First-principles data

Within r2SCAN on r2SCAN+rVV10 geometries, an N atom (in C9H24HfN3O3; bonded to 2 C and Hf, and to Hf of the surface; one of 2 alike) of the adsorbed product of the step O-Hf(NEtMe)3* + O3 → O-Hf(NEtMe)2(NMeCHMe-OOOH)* (earlier: Hf(NEtMe)4 binds at O-H and loses NEtMe as HNEtMe) on hydroxylated monoclinic HfO2(-111), with 2.3 terminal OH and 2.3 bridging OH per nm² (coverage 0.76 per nm²) (remark: the product may have lower forms) is found to have a Bader effective charge of nitrogen in the ground state of -1.30 e, an atoms-in-molecules (AIM) charge on N with the core vacancy present and its charge counted of -1.21 e, a gain in QTAIM electron population of the adsorbate due to the core hole (exaggerates the charge transfer) of 0.22 and an initial-state N 1s CLS range over like atoms (max − min) of 0.19 eV.